Calculated properties

product complex for the gas-phase ligand-exchange reaction Ir(CH3)F5 + Al(CH3)3 → Ir(CH3)2F4 + Al(CH3)2F, quartet spin state; ωB97X-D3(BJ); net spin population on the first reactant fragment 1.96